DFT results

- ZnIrY2 (Amm2): r2SCAN meta-GGA mean Bader atomic volume of yttrium 16.8 Å3, mean Bader atomic volume of iridium 32.4 Å3, mean Bader atomic volume of zinc 23.2 Å3